r2SCAN gives the Na3AlH6 (11-3) surface [P2_1/c] (remark: perhaps lowered by a distortion) a surface energy γ of 0.48 J/m^2. PBEsol+DMFT at 600 K with a fixed double counting gives Mn3Co8Si5 [Pm-3m] a magnetic-ion share of the DMFT DOS at the gap edge where that share is smaller (0 if gapless or if a wide band sets the gap) of 0.00 %. r2SCAN predicts that AgZn2GaSe4 [I-4] has a magnetic moment per atom of 0.00 μB per atom. r2SCAN+rVV10 gives the (010) surface of KZrS2F [Pnma] a surface energy γ of 0.35 J/m^2.